crystal	symmetry	case	functional	remark	result
gas-phase bond cleavage in MnS2⁻ yielding MnS + S⁻	-	-	ωB97M-V//ωB97X-D3(BJ)	not checked against measurements; spin-contaminated	D(0 K) 3.88 eV
bulk In2O3	Ia-3	etch reaction 1/2 In2O3(s) + 3 HCl(g) + CO(g) → InCl3(CO)(g) + 1.5 H2O(g)	HSE06-D3(BJ)//r2SCAN+rVV10	only r2SCAN+rVV10 has a lab check's verdict; the last uptake includes an O atom's return to its site	energy change of the overall reaction per etched atom -0.67 eV
diamond-structure Ge (Fd-3m) in which In replaces 1.56% of the atoms (N_In = 6.8×10²⁰ cm⁻³)	-	periodic dopants in charge state q = 0, undoped lattice parameters from r2SCAN, w/o SOC, CB edge taken as Ec(L)	TASK on r2SCAN geometries	the same calculation in HSE06 missed its lab check; the band edge that is followed isn't the host's outermost in this method	computed change in Eg on adding as many holes to the undoped host in jellium 0.008 eV
fluorosilicate glass (SiOF) with 7% F (modelled as Si36F8O68)	-	one Ar atom	transition-state theory on PBE0-D3(BJ) on r2SCAN+rVV10 geometries	not checked against measurements; the glass is a bond-switching model; may hold only below about 10^5 Pa; uncertain by an order of magnitude or more; a real film may be far more permeable	median log10 gas permeability over 5 cells (mol·m⁻¹·s⁻¹·Pa⁻¹, dilute limit, 25 °C) -27.2
clean silicon (001) surface with a 2×1 reconstruction	-	reaction PH3(g) → PH2* + H* (dissociative adsorption) at neighbouring atoms of two dimers in one row (bare Ge and bare Ge), surface cell area 2.36 nm²	r2SCAN+rVV10	the adsorbed state is at another site	ZPE correction to the activation barrier, relative to the adsorbed state -0.12 eV; ZPE shift of the initial-state adsorption energy (before reaction) 0.09 eV
hydroxylated m-ZrO2(-111) surface (4.5 bridging OH/nm²)	-	tricarbonyl(trimethylenemethane)ruthenium adsorbed on a full inhibitor layer of aniline (bound by aniline + OH* → C6H6N* + H2O; 2.3 per nm²), 1.33 nm² surface unit cell	transition-state theory on ωB97M-V//r2SCAN+rVV10	not checked against measurements; with estimated vibrations	activation energy for molecular desorption from the Arrhenius equation at 250 °C 0.90 eV; common logarithm of k_des in s⁻¹ for the molecularly adsorbed species leaving intact at 150 °C 6.7; common logarithm of k_des in s⁻¹ for the molecularly adsorbed species leaving intact at 250 °C 8.8; common logarithm of k_des in s⁻¹ for the molecularly adsorbed species leaving intact at 350 °C 10.1
amorphous indium gallium zinc oxide with an atomic ratio of In:Ga:Zn = 3:1:2	-	O atom (bonded to 3 In at 2.03 to 2.20 Å), quenched structure 6, no defects	r2SCAN	such values missed their lab check; a learned potential made the glass	electric quadrupole coupling constant C_Q of the O-17 nucleus 3.01 MHz; η (EFG) 0.73
a-HfO2 on a-Al2O3	-	Hf atom (bonded to 6 O at 1.99 to 2.61 Å; 3.7 Å from the defect's centre; 0.6 Å into the amorphous HfO2 from the interface) at an O vacancy (charge +1; spin moment 1 μB; 4.1 Å into the amorphous HfO2 from the interface) in a stack	r2SCAN ΔSCF on HSE06 geometries	atoms' shifts narrowly missed their lab check; one small model of the interface; the mean of any spin-split line; includes a wider rearrangement of the stack; includes a move of the unpaired electrons, which photoemission may not show; the frozen core made Hf's shifts 21% too large in test molecules	Hf 4f core-level shift relative to the same atom in the defect-free structure -0.65 eV
peroxide defect (q = +2) formed by hole self-trapping in amorphous Ga-Zn oxide with Ga:Zn = 1:2	-	on atoms up to a few Å from a valence-band-edge O atom initially bound to Ga at 1.82 Å and to Zn at 1.90 and 1.92 Å, Fermi energy at the conduction band edge, with respect to the perfect film	DD-PBE0	a learned potential made the glass; not checked against measurements, and a related check on crystals missed; one site in one model	formation energy at charge +2 4.87 eV
trisilylamine adsorbed on β-Si3N4(0001) with 6.0 F and 6.0 NH per nm²	-	non-dissociative adsorption, θ = 0.67 nm⁻²	r2SCAN+rVV10	not checked against measurements	adsorption energy E_ads (negative = exothermic) -0.51 eV
an extra Cu atom in amorphous Si3N4	-	Fermi level at mid-gap	DD-PBE0 on r2SCAN geometries	not checked against measurements; a learned potential made the glass; the guest binds to a flaw of the glass in some cells	most stable charge state 1 e
amorphous Ta2O5 film surface with an areal OH density of 4.7/nm²	-	tricarbonyl(trimethylenemethane)ruthenium adsorbed on a full inhibitor layer of (dimethylamino)trimethylsilane (bound by SiMe3(NMe2) + H* → SiC3H9* + C2H7N; 3.9 per nm²), less one molecule per cell,, 1.27 nm² periodic slab, gas held at 10 Pa	transition-state theory on HSE06-D3(BJ)//r2SCAN+rVV10	not checked against measurements; one patch of a glass that a learned potential made; the slab has a lower form; with estimated vibrations	log10(θ) at adsorption-desorption equilibrium for the intact molecule, 250 °C, reactions ignored -9.2
3-atom W nanocluster on the Ge(100)-(2×1) surface whose dimer atoms are each terminated by one H	-	minimum-energy geometry found, adsorbate–surface reaction allowed	rev-vdW-DF2	the same calculation in r2SCAN+rVV10 missed its lab check; may include a change of the surface itself; it reacts with the surface, and a lower structure may well be missing	energy gain per atom on clustering of isolated adatoms (positive if clustering is favorable) 1.44 eV; excess energy per atom relative to the bulk metal 2.04 eV; per-atom atomisation energy of the adsorbed cluster into gas-phase atoms, leaving the clean slab 6.69 eV
H2O adsorbed on (110)-oriented, Al/Ni-terminated NiAl after prior adsorption of 10.7 O atoms per nm²	-	0.94 nm² surface supercell	optB88-vdW//rev-vdW-DF2	the same calculation in rev-vdW-DF2 missed its lab check on clean surfaces; the surface itself rearranges	E_ads (negative if bound) -1.23 eV; weakening of adsorption relative to the clean surface (positive if weaker) -0.67 eV
CCHC(C)CHCHCC on O-precovered Ru(0001) (3.9 O/nm²)	-	1.02 nm² surface supercell	optB88-vdW//rev-vdW-DF2	the same calculation in rev-vdW-DF2 missed its lab check on clean surfaces; the layer rearranges into a higher form than its reference, and a lower one may exist	E_form using CH4 gas and H2 gas as references 9.82 eV; weakening of adsorption relative to the clean surface (positive if weaker) 1.29 eV
non-crystalline WO3 bearing 4.1 surface OH per nm² to mimic the native oxide of W metal in comparison with non-crystalline HfO2 bearing 6.7 surface OH per nm²	-	initial uptake of tetrakis(dimethylamido)hafnium after the inhibitor trimethoxy(propyl)silane (100 Pa; a full layer wherever it stays), precursor pressure of 10 Pa	transition-state theory on optB88-vdW//r2SCAN+rVV10 (no better than guessing on published processes)	r2SCAN+rVV10 missed its lab check on sticking probabilities; first steps on ideal surfaces, not a film's selectivity; one patch of a glass that a learned potential made; the limits are for a further step that takes 1 s or no time; this approach missed its lab check on selectivity; uptake on oxidised W is rough	lower bound on log₁₀(r_W,ox/r_HfO2) for oxidized W at 150 °C -1.0; upper estimate of the log10 relative uptake rate, surface-oxidized W versus HfO2, at 150 °C 9.3
TiN(111), with a full layer of O in the places of the next N, and H on one O in three, carrying the product of Mo(CO)6 → Mo(CO)5* + CO	-	reaction Mo(CO)5* + H2 → Mo(CO)4(H2)* + CO, 0.93 nm² surface unit cell	r2SCAN+rVV10	the precursor's own reaction is doubtful; the saddle may be that of another motion	Bader net atomic charge of the reacting Mo at the saddle point 1.41 e; Bader net atomic charge of the reacting C at the saddle point 1.19 e
isolated O⁰–Sb⁰ atom pair	-	pair energy minus the sum of the isolated-atom energies, lowest state found	scalar-relativistic MP2	not checked against measurements	interaction energy at a separation of 1.1 Å 39.44 eV; interaction energy at a separation of 1.2 Å 21.25 eV; interaction energy at a separation of 1.3 Å 9.916 eV; interaction energy at a separation of 1.4 Å 3.082 eV; interaction energy at a separation of 1.5 Å -0.880 eV; interaction energy at a separation of 1.6 Å -3.038 eV
the gas-phase addition OsO4 + HCl → OsO3(OH)Cl	-	-	ωB97M-V//ωB97X-D3(BJ)	not checked against measurements	ΔrH(298 K) 60.6 kJ mol⁻¹; reaction free energy ΔG at 100 °C and 1 bar 107.4 kJ mol⁻¹; reaction free energy ΔG at 200 °C and 1 bar 120.2 kJ mol⁻¹; reaction free energy ΔG at 300 °C and 1 bar 132.8 kJ mol⁻¹; reaction free energy ΔG at 400 °C and 1 bar 145.4 kJ mol⁻¹
Sc2Ni2In	No. 127	geometry optimized at the r²SCAN level	r2SCAN	-	(ρ₀λ)_a, constant mean free path 25.1 ×10⁻¹⁶ Ω m²; c-axis ρ₀λ figure of merit in the constant-mean-free-path approximation 11.1 ×10⁻¹⁶ Ω m²; resistivity-mean free path product ρλ in the constant-λ approximation (from the orientationally averaged conductivity) 17.7 ×10⁻¹⁶ Ω m²
gas-phase ion-pair formation e⁻ + ZrF3(NMe2) → ZrF2(NMe2)⁺ + F⁻ + e⁻	-	-	r2SCAN-D4//ωB97X-D3(BJ)	not checked against measurements	Eth (thermochemical, 0 K) 9.99 eV
gaseous YCl3(OH2)	-	name: aquatrichloroyttrium	ωB97X-D3(BJ)	-	minimum center–ligand bond length r(Y–Cl) 2.447 angstrom; max. central atom-ligand distance d(Y-Cl) 2.460 angstrom; internuclear separation R(Y–O) 2.347 angstrom; min ∠Cl-Y-Cl 118 °; widest angle at yttrium between two Y–Cl bonds 120 °; minimum Cl-Y-O angle 89 °
SnO2 (tetragonal, P42/mnm) with 6.25% Zr occupancy of the Sn site (1.7×10²¹ cm⁻³)	-	periodic neutral impurities, r2SCAN lattice of the undoped host, spin-orbit coupling neglected	LAK on r2SCAN geometries	not checked against measurements	mean energy of the second-lowest Zr d level in the conduction band (above the valence band edge) 5.61 eV; bottom of the second-lowest Zr d level in the conduction band (above the valence band edge) 5.10 eV; top of the second-lowest Zr d level in the conduction band (above the valence band edge) 5.85 eV; filling of the second-lowest Zr d level in the conduction band 0.0 %; share on Zr of the second-lowest Zr d level in the conduction band 63 %
4H-silicon carbide	-	Mg replacing Si, 4H polytype, charge +1, spin 3/2, on the quasi-cubic site of Si, about C3v symmetry, nucleus: Si with 4 C at 1.88 to 1.89 Å, 2.93 Å from the atom with the most spin	PBEsol on HSE06 geometries	the isotropic part lacks core polarization	²⁹Si a_iso -1.00 MHz; anisotropic ²⁹Si hyperfine constant b (A∥ = a + 2b) -0.13 MHz